First-principles data

*CH₃CH(CH₂)CH₃ → *CH₃CH(CH)CH₃ + *H on the Al/Co-terminated CoAl(110) facet by r2SCAN+rVV10//rev-vdW-DF2 (remark: the same calculation in rev-vdW-DF2 missed its lab check; the slab's lower magnetic state isn't used) => activation barrier from the adsorbed reactant 0.30 eV
the reaction cyclo[C(CH2CH3)(SiH)CHCHCHCH]* → cyclo[C(CH2CH3)(Si)CHCHCHCH]* + H* on Ni/Si-terminated NiSi(010) (axes b < a < c) by RPBE//rev-vdW-DF2 => activation barrier from the adsorbed reactant 0.46 eV
reaction Ru(C6H6)(chd)* → Ru(cyclo[CH2CHCHCHCHCH])(C6H6)* + H* on Ru(0001) precovered with 10.1 H per nm², 1.59 nm² cell, chd: 1,3-cyclohexadiene by optB88-vdW//rev-vdW-DF2 (remark: the same calculation in rev-vdW-DF2 missed its lab check on clean surfaces' barriers; the search may have missed a lower arrangement of the layer) => activation barrier from the adsorbed reactant 1.04 eV, energy of the transition state less that on the clean surface, both relative to the gas 0.20 eV
*SiHCl → *SiH + *Cl on Mo₃Si(110) (Si-terminated) by rev-vdW-DF2 (remark: this method missed its lab check) => activation barrier from the adsorbed reactant 0.43 eV
loss of one I atom from adsorbed SiFI₃ to the surface, forming SiFI₂* and I*, on Si-terminated TiSi₂ (C54) (111) by rev-vdW-DF2 (remark: this method missed its lab check) => activation barrier from the adsorbed reactant 0.14 eV, energy of the transition state relative to the gas-phase reactant -0.53 eV
the reaction Ru(tmm)(CO)* → Ru(CO)* + tmm* on Al-terminated RuAl(100), tmm: trimethylenemethane by r2SCAN+rVV10//rev-vdW-DF2 (remark: the same calculation in rev-vdW-DF2 missed its lab check; DFT didn't follow the whole path; an earlier saddle may be higher) => activation barrier from the adsorbed reactant 1.18 eV
elementary step cyclo[C(CH₂CH₃)(SiI₃)CHCHCHCH]_ads → cyclo[C(CH₂CH₃)(SiI₂)CHCHCHCH]_ads + I_ads at the Si-terminated CoSi₂(111) surface by RPBE//rev-vdW-DF2 (remark: the reactant is unbound in this method, so this means little) => activation barrier from the adsorbed reactant 0.71 eV
reaction TaCp(CO)3* → TaCp(CO)2* + CO* on Al-terminated Al3Ta(110) by RPBE//rev-vdW-DF2 => activation barrier from the adsorbed reactant 0.95 eV
Zn(C₂H₅)* → Zn* + C₂H₅* on Rh(111) by r2SCAN+rVV10//rev-vdW-DF2 (remark: the same calculation in rev-vdW-DF2 missed its lab check; the slab's lower magnetic state isn't used) => activation barrier from the adsorbed reactant 0.36 eV
surface reaction NiCl(ads) → Ni(ads) + Cl(ads) on Si-terminated NiSi₂(111) by RPBE//rev-vdW-DF2 => activation barrier from the adsorbed reactant 1.03 eV
MoO(OH)I₂* fragmentation step giving MoOI₂* + OH* on an Mo(321) slab by r2SCAN+rVV10//rev-vdW-DF2 (remark: the same calculation in rev-vdW-DF2 missed its lab check; a bond is so stretched that an adsorbate may be little more than its pieces; the barrier may be far too high, as the path may not begin at the reactant's lowest pose) => activation barrier from the adsorbed reactant 0.47 eV
*Ir(C₂H₅)(CO)₃ → *Ir(C₂H₄)(CO)₃ + *H on the Al/Ir-terminated IrAl(110) facet by RPBE//rev-vdW-DF2 => activation barrier from the adsorbed reactant 1.08 eV
the reaction cyclo[CH2CH2CHCHCH]* → CpH* + H* on Pt(111) by r2SCAN+rVV10//rev-vdW-DF2 (remark: the same calculation in rev-vdW-DF2 missed its lab check) => activation barrier from the adsorbed reactant 0.66 eV
reaction AlH2(iPr-amd)* → AlH(iPr-amd)* + H* on Al-terminated θ-CuAl2(001), iPr-amd: N,N'-diisopropylacetamidinate by RPBE//rev-vdW-DF2 (remark: the reactant is unbound in this method, so this means little; the top lies below the separated reactants or products) => activation barrier from the adsorbed reactant -0.44 eV
elementary step CCCC* → CCC* + C* on CoSi(100) with mixed Co/Si termination by rev-vdW-DF2 (remark: this method missed its lab check; the surface itself rearranges) => activation barrier from the adsorbed reactant 0.87 eV
B–H bond scission of BH* to B* + H* over Ni(111) by rev-vdW-DF2 (remark: this method missed its lab check) => activation barrier from the adsorbed reactant 0.80 eV
dissociation step SiBr₃N(CH₃)₂(a) → N(CH₃)₂(a) + SiBr₃(a) on the Si-terminated (10-11) slab of hexagonal MoSi₂ by rev-vdW-DF2 (remark: this method missed its lab check; a lower path, on which other bonds change too, may exist) => activation barrier from the adsorbed reactant 1.40 eV, energy of the transition state relative to the gas-phase reactant 0.67 eV
reaction Ti(cyclo[CCHCHCHCHCH])* → Ti* + cyclo[CCHCHCHCHCH]* on Si-terminated TiSi(210) (axes b < c < a) by RPBE//rev-vdW-DF2 => activation barrier from the adsorbed reactant 2.01 eV
the reaction CH3CH(CH3)OH* → CH3C(CH3)OH* + H* on Co(0001) by rev-vdW-DF2 (remark: this method missed its lab check) => activation barrier from the adsorbed reactant 0.98 eV, energy of the transition state relative to the gas-phase reactant 0.27 eV
the reaction WBr4* → WBr3* + Br* on Si-terminated tetragonal WSi2(112) by RPBE//rev-vdW-DF2 (remark: the surface itself rearranges; the saddle has no imaginary mode on a rigid slab; the saddle is mainly another motion than the bond's breaking; further bonds break past the saddle) => activation barrier from the adsorbed reactant 0.05 eV
dissociation of adsorbed CH₂CH into adsorbed CH₂C and adsorbed H on the Ru/Si-terminated (110) surface of CsCl-type RuSi by rev-vdW-DF2 (remark: this method missed its lab check) => activation barrier from the adsorbed reactant 0.25 eV
the reaction cyclo[CCHCH2CHCHCHCHCH]* → cyclo[CCCH2CHCHCHCHCH]* + H* on Si-terminated IrSi(011) (axes b < a < c) by rev-vdW-DF2 (remark: this method missed its lab check) => activation barrier from the adsorbed reactant 1.00 eV
reaction Ir(EtCp)(cod)* → Ir(EtCp)* + cod* on Ir(111) precovered with 5.0 O per nm², 1.61 nm² cell, cod: 1,5-cyclooctadiene by r2SCAN+rVV10//rev-vdW-DF2 (remark: the same calculation in rev-vdW-DF2 missed its lab check on clean surfaces' barriers; the barrier may be too high, as the path starts above the reactants' lowest state; DFT didn't follow the whole path) => activation barrier from the adsorbed reactant 1.65 eV
*SiBr₃Cl → *SiBr₂Cl + *Br on TaSi₂(10-12) (Si-terminated) by rev-vdW-DF2 (remark: this method missed its lab check) => activation barrier from the adsorbed reactant 0.32 eV, energy of the transition state relative to the gas-phase reactant -0.19 eV
dissociation of adsorbed CH₃F into adsorbed CH₃ and an adsorbed F atom on Si-terminated MnP-type RhSi(011) (axes b < a < c) by optB88-vdW//rev-vdW-DF2 (remark: the same calculation in rev-vdW-DF2 missed its lab check; a structure isn't fully relaxed) => activation barrier from the adsorbed reactant 0.44 eV, energy of the transition state relative to the gas-phase reactant 0.10 eV
the reaction CH3NH* → CH2NH* + H* on Sc/Si-terminated ScSi(010) (axes c < a < b) by rev-vdW-DF2 (remark: this method missed its lab check) => activation barrier from the adsorbed reactant 1.25 eV
the reaction MoO2(NH2)Br* → MoO2Br* + NH2* on Mo/N-terminated β-Mo2N(001) by optB88-vdW//rev-vdW-DF2 (remark: the same calculation in rev-vdW-DF2 missed its lab check) => activation barrier from the adsorbed reactant 0.89 eV
decomposition of adsorbed CCCCC to adsorbed CCC and adsorbed C2 on Al/Sc-terminated Al₃Sc(111) by optB88-vdW//rev-vdW-DF2 (remark: the same calculation in rev-vdW-DF2 missed its lab check; the surface itself rearranges) => activation barrier from the adsorbed reactant 1.14 eV
AlF₂* dissociation to AlF* + F* at the (110) surface of tungsten by r2SCAN+rVV10//rev-vdW-DF2 (remark: the same calculation in rev-vdW-DF2 missed its lab check) => activation barrier from the adsorbed reactant 0.55 eV
*HCO → *CO + *H on NbSi₂(10-12) (Si-terminated) by rev-vdW-DF2 (remark: this method missed its lab check; the surface itself rearranges) => activation barrier from the adsorbed reactant 1.08 eV